When an Al substitutional on Si in γ-Si$_{3}$N$_{4}$ (space group Fd$\bar{3}$m, no. 227) (site 8a at 0.12 0.12 0.12) is calculated with r2SCAN with HSE06 band edges, the transition level ε(0/1−) measured from the VBM is 0.40 eV and the transition level ε(0/1−) measured down from the CBM is 4.35 eV.
When a F substitutional on O in ordered In$_{0.5}$Ga$_{1.5}$O$_{3}$ (space group P$\bar{1}$, no. 2) (site 2i at 0.24 0.32 0.4, in the growth that favours it most) is calculated with r2SCAN with HSE06 band edges, the formation energy ΔE$_{f}$ with the Fermi level at the center of the bandgap is -0.94 eV.
When a Mg substitutional on Al in CaAlO(BO$_{3}$) (space group Ccc2, no. 37) is calculated with DFT-HSE06 (remark: further charges may be stable), the transition level ε(0/1−) measured from the VBM is 1.36 eV and the transition level ε(0/1−) measured down from the CBM is 5.23 eV.
When the H–vacancy complex ($\mathrm{H_{i}}$–$\mathrm{Va_{O}}$) in monoclinic HfO$_{2}$ (space group P2$_{1}$/c, no. 14) is calculated with DFT-r2SCAN (remark: the atom fills the vacancy), the transition level ε(3+/1+) measured from the VBM is 1.45 eV and the transition level ε(1+/1−) measured from the VBM is 4.36 eV.
We ran DFT-r2SCAN on the (-113) surface of K4SnO4 (space group P-1) (ending in O over K) and found that its occupied surface-state level above the bulk VBM is 1.89 eV, its lowest empty surface level below the bottom of the conduction band is 0.80 eV and its average surface stress (f$_{xx}$ + f$_{yy}$)/2 (positive in tension) is 0.2 N/m.
We ran r2SCAN with HSE06 band edges on Mg on Cu's site in Sr2CuO2Br (space group R-3m) (in the growth that favours it most) and found that its charge-state +1 formation energy (E$_{F}$ at the VB maximum) is 0.58 eV and its charge-state -1 formation energy (E$_{F}$ at the VB maximum) is 7.07 eV.
We ran DFT-HSE06 on RbPSe$_{6}$(110) surface (space group Pca2$_{1}$, no. 29) (RbSe termination above 2 Se, from the bulk band edges) and found that its EA is 3.01 eV.
When Ag$_{2}$Cu$_{2}$Cl$_{5}$ (space group P2$_{1}$/m, no. 11) is calculated with r2SCAN+rVV10, the vertical distance between the top and bottom atoms of a layer is 6.59 Å, the bulk interlayer spacing is 8.25 Å and the shortest interlayer contact is 3.36 Å.
We ran r2SCAN+rVV10 on Y$_{5}$Bi$_{4}$Se(100) surface (space group I4/m, no. 87) (a half-occupied layer of YSe termination above YBi) and found that its average surface stress (f$_{xx}$ + f$_{yy}$)/2 (positive in tension) is 0.6 N/m.
When B on C's site next to N on C's site in 4H-SiC (space group P63mc) is calculated with DFT-r2SCAN, the transition level ε(1+/0) measured from the VBM is -0.03 eV.
When a Li substitutional on Mg in Mg$_{3}$Nb$_{2}$O$_{8}$ (space group Cmce, no. 64) (site 8e at 0.25 0.13 0.25) is calculated with r2SCAN with HSE06 band edges (remark: further charges may be stable), the ZPL (e⁻ capture at q = 0) is 4.93 eV, the Franck-Condon shift d$_{FC}$ for capture of an electron by a center of charge 0 is 1.19 eV, the average phonon energy for electron capture in charge state 0 is 72 meV, the lower bound to the Huang-Rhys S factor for electron capture at a centre in charge state 0 is 16.6, the classical electron capture barrier for charge state 0 is 2.96 eV and the emission maximum assuming radiative electron capture by a center of charge 0 is 3.75 eV.
We ran r2SCAN+rVV10 on a neutral vacant Pr site in Pr$_{3}$Au$_{3}$Bi$_{4}$ (space group I$\bar{4}$3d, no. 220) (Pr-rich) and found that its E$_{f}$ (unrelaxed) is 4.83 eV.
When LaMg$_{11}$Ag(001) surface (space group C2/m, no. 12) (a half-occupied layer of MgAg termination above 2 Mg) is calculated with DFT-r2SCAN, the surface formation energy is 0.92 J/m².
When AgCuIn$_{2}$Te$_{4}$(110) surface (space group I$\bar{4}$, no. 82) (CuInTe$_{2}$ termination above Te, from the bulk band edges) is calculated with r2SCAN+rVV10, the EA is 4.54 eV.
When a vacant O site in Ba$_{6}$SnNb$_{4}$O$_{18}$ (space group R$\bar{3}$m, no. 166) (site 18h at 0.16 0.84 0.53) is calculated with DFT-HSE06 (remark: further charges may be stable), the transition level ε(2+/1+) measured from the VBM is 3.57 eV, the transition level ε(2+/1+) measured down from the CBM is 1.20 eV, the transition level ε(1+/0) measured from the VBM is 4.12 eV and the transition level ε(1+/0) measured down from the CBM is 0.65 eV.
We ran DD-RSH-CAM on F on S's site in MgS (space group R3m) (site 3a at 0 0 0.53) and found that its transition level ε(1+/0) measured from the VBM is 4.43 eV, its transition level ε(1+/0) measured down from the CBM is 1.17 eV, its transition level ε(0/1−) measured from the VBM is 4.66 eV and its transition level ε(0/1−) measured down from the CBM is 0.94 eV.